DFT results

According to MACE-MPA-0 (machine-learned potential), dhcp cobalt (remark: without LO-TO splitting) has a highest-frequency Γ mode without LO–TO splitting of 240 cm⁻¹.